Simulation summary

hybrid DFT (HSE06) run on TaNb2Mn3 (P4/mmm), (110) surface, 8.6 Å film (remark: doubtful: it includes the strain energy of another functional's geometry) finished: surface energy = 1.90 J/m2
HSEsol run on Ag₄Al₅ (P-1), (010) surface, 8.5 Å film finished: density of states within about 0.2 eV of the Fermi level = 0.224 states/eV per atom
DFT (r2SCAN) run on ScHfRuCo (F-43m), Ir substituting for Co, 1 in 8 (remark: doubtful: the cells may be in different spin or electronic states, so their differences needn't come from the stated change) finished: lattice constant a = 6.373 Å, mean distance from the doped site to its 8 nearest neighbours = 2.784 Å, change in volume per atom = 1.788 %
PET-OMAD-S (machine-learned potential) run on Y3C (Immm) finished: bulk modulus = 52 GPa
r²SCAN+rVV10 run on CuInTe₂ (I-42d), point defect Ta_In, 1 in 8 (remark: doubtful: it includes the strain energy of another functional's geometry) finished: substitution energy = 2.16 eV
PET-OMat-S+D3(BJ) (machine-learned potential) run on Cd₄AsSe₂I (I-42m), (100) surface, 15.6 Å film finished: surface energy = 0.47 J/m2
HSE12s run on Cs₂Cu₂SSe (Amm2), (010) surface, 5.4 Å film (remark: doubtful: it includes the strain energy of another functional's geometry) finished: surface energy = 0.16 J/m2
DFT-PBEsol run on Ba2Mg17 (R-3m), neutral Mg vacancy (12-fold site), 38-atom cell finished: density of states within about 0.4 eV of the Fermi level = 0.535 states/eV per atom
r²SCAN+SOC run on Pd₈SbSe₂ (C2/m), (110) surface, 7.7 Å film (remark: doubtful: it includes the strain energy of another functional's geometry) finished: surface energy = 0.99 J/m2
hybrid DFT (HSE06) run on SrAlSi₂ (P-3m1) finished: density of states within about 0.4 eV of the Fermi level = 0.131 states/eV per atom, shear modulus (Hill average) = 42.08 GPa, Young's modulus (Hill average) = 102.5 GPa, elastic constant C11 = 138.2 GPa, elastic constant C12 = 40.22 GPa, elastic constant C13 = 28.11 GPa
DFT (r2SCAN) run on Ru₅CoAl₆ (P4/mmm), neutral point defect V_Ru (site 1 of 3), 24-atom cell finished: mean outward shift of the defect site's first shell of neighbours = -0.014 Å, largest shift of a host atom = 0.027 Å
DFT-PBEsol run on Ti₅CuAl₄ (P4/mmm), (101) surface, 8.3 Å film finished: mean distance to the nearest neighbour = 2.687 Å, distance between the film's outermost nuclei = 7.507 Å, shortest distance between two atoms = 2.599 Å
HSE06+D3 run on ZnTe (R-3m) finished: calculated smallest direct gap = 1.613 eV, hole mass (harmonic mean over directions) = 0.334 m_e; vs expt.: ZnTe (cubic, F-43m): band gap 2.26 eV (300 K); ZnTe (phase not stated): hole mass 0.6 m_e (directional geometric average mass)
DFT (r2SCAN) run on Li₃PTe₂Se₂ (Pc) finished: mean electronic relative permittivity = 5.349, long-wavelength refractive index (mean over directions) = 2.313
r²SCAN+D3(BJ)-ATM run on corundum-type V₂O₃, (11-20) surface, 7.2 Å film (remark: doubtful: the result may owe much to the strain of another method's geometry) finished: density of states within about 0.2 eV of the Fermi level = 0.413 states/eV per atom, largest spin moment on one atom = 1.793 μB
DFT (r2SCAN) run on Ba₂PtPdGa₆ (R-3m), point defect Cd_Ga, 1 in 18 finished: substitution energy = 0.32 eV
hybrid DFT (HSE06) run on Y₃AuZn₂ (P-3m1), (10-10) surface, 13.0 Å film finished: calculated band gap = 0.00 eV
DFT (r2SCAN) run on Zr₂PdAl₂ (P4/mbm), (100) surface, 19.4 Å film finished: density of states within about 0.2 eV of the Fermi level = 0.485 states/eV per atom
PET-OMat-S (machine-learned potential) run on Hf3RuPd2 (P4/mmm), (110) surface, 4.5 Å film finished: surface energy = 1.42 J/m2
DFT-PBEsol run on Sc₃HfCu₂ (P4/mmm), (110) surface, 6.8 Å film finished: work function = 3.50 eV
hybrid DFT (HSE06) run on Pd₈SbP₂ (C2/m), (100) surface, 7.1 Å film finished: density of states within about 0.2 eV of the Fermi level = 0.360 states/eV per atom
DFT-PBEsol run on Ni7Li4Cu (Pm) finished: volume = 10.9 Å³/atom
DFT-PBEsol run on MnCu₃Te₄ (P-43m), neutral point defect Cu_Mn, 32-atom cell finished: density of states within about 0.4 eV of the Fermi level = 0.587 states/eV per atom, spin polarisation near the Fermi level = 11.55 %, largest spin moment on one atom = 3.118 μB
PET-MAD-S 1.6 (machine-learned potential) run on Hf₂InB₂ (Cmmm) (remark: doubtful: it relaxed to a cell whose proportions differ from the given one's by over 8%; without LO-TO splitting) finished: highest zone-center phonon frequency = 956 cm-1
DFT (r2SCAN) run on Hf2ZrTiN4 (C2/m), (010) surface, 7.9 Å film finished: surface energy = 2.89 J/m2
DFT (r2SCAN) run on BeZn3S2Se2 (R3m), (11-20) surface, 7.6 Å film finished: surface energy = 0.46 J/m2
DFT-PBEsol run on HgZn7S7Te (Pm) finished: bulk modulus = 70 GPa
r²SCAN+D4 run on Cd₈SeTe₇ (R3m) (remark: doubtful: it includes the strain energy of another functional's geometry) finished: formation energy = -0.56 eV/atom
DFT-PBEsol run on WAlO₄ (C2/m), (110) surface, 4.8 Å film finished: ionization energy = 5.03 eV
r²SCAN+D3(BJ)-ATM run on Be₂PN₃ (Cmc2₁), point defect Se_N (next to 3 Be and 1 P), 1 in 18 finished: substitution energy = 6.97 eV
MACE-MPA-0 (machine-learned potential) run on In₂Sn₇ (P-31m), (10-10) surface, 9.9 Å film (remark: doubtful: the cells may differ in a second way, such as a distortion that only some of them made, so their differences needn't come from the stated change) finished: surface energy = 0.32 J/m2
DFT (r2SCAN) run on Sc₂Ag₂SnS₆ (C2/m), (010) surface, 11.2 Å film finished: mean distance to the nearest neighbour = 2.524 Å, distance between the film's outermost nuclei = 9.541 Å, shortest distance between two atoms = 2.450 Å